Simulation summary

monoclinic manganese bismuth selenide MnBi2Se4 in C2/m, #12, -1.5% (001) biaxial strain / PET-OMat-S (machine-learned potential) / volume: 27.2 Å³/atom
tetragonal titanium manganese nitride TiMnN in I-4m2, #119 / PBEsol (remark: doubtful: it includes the strain energy of another functional's geometry) / heat of formation: -0.99 eV per atom
cubic RbSrLaTeO6 in F-43m, #216, external pressure of 3 GPa / PBE (remark: doubtful) / direction-averaged hole mass m_h (harmonic mean): 1.931 m0
cubic intermetallic CoNi2 in Fm-3m, #225 / SevenNet-0 (machine-learned potential) / second-order elastic constant C11: 143.5 GPa / second-order elastic constant C12: 144.2 GPa / second-order elastic constant C44: 13.74 GPa